Simulation summary

* Pnna GeAsSe(001) on Fm-3m SrTe(100): r²SCAN+rVV10 with HSE06 band edges band offset VBM(GeAsSe) − VBM(SrTe) -1.20 eV, band offset CBM(GeAsSe) − CBM(SrTe) -1.12 eV
* cubic beryllium sulfide (110) on an orthorhombic Si2CN4(100) substrate: r²SCAN+rVV10 with HSE06 band edges band offset VBM(BeS) − VBM(Si2CN4) 0.45 eV, band offset CBM(BeS) − CBM(Si2CN4) -1.24 eV
* hexagonal gallium nitride (11-20) on a trigonal silicon nitride (10-10) substrate: r²SCAN+rVV10 with HSE06 band edges band offset VBM(GaN) − VBM(Si3N4) -0.47 eV, band offset CBM(GaN) − CBM(Si3N4) -3.42 eV [experiment: the interface of GaN with Si3N4: conduction band offset = 2.5 eV (Si3N4's edge is the higher, MBE film, in situ XPS); the interface of Si3N4 with GaN: valence band offset = 0.5 eV (Si3N4's edge is the higher)]
* cubic aluminum phosphide (111)A on a tetragonal tellurium dioxide (110) substrate: r²SCAN+rVV10 with HSE06 band edges band offset VBM(AlP) − VBM(TeO2) 1.34 eV, band offset CBM(AlP) − CBM(TeO2) -0.52 eV
* monoclinic lanthanum tantalate (001) on a cubic manganese sulfide (100) substrate: r²SCAN+rVV10 with HSE06 band edges band offset VBM(LaTaO4) − VBM(MnS) -2.74 eV, band offset CBM(LaTaO4) − CBM(MnS) -0.57 eV
* cubic indium antimonide (110) on a cubic potassium manganese fluoride (110) substrate: r²SCAN+rVV10 with HSE06 band edges band offset VBM(InSb) − VBM(KMnF3) 2.36 eV, band offset CBM(InSb) − CBM(KMnF3) -2.62 eV
* R-3m CdCN2(01-12) on Fd-3m MgSc2S4(100): r²SCAN+rVV10 with HSE06 band edges band offset VBM(CdCN2) − VBM(MgSc2S4) 0.32 eV, band offset CBM(CdCN2) − CBM(MgSc2S4) 1.31 eV
* B3 beryllium telluride (110) on a tetragonal AlInP2(112) [zincblende (110)] substrate: HSE06 (remark: not checked against measurements) band offset VBM(BeTe) − VBM(AlInP2) 0.47 eV, band offset CBM(BeTe) − CBM(AlInP2) 0.67 eV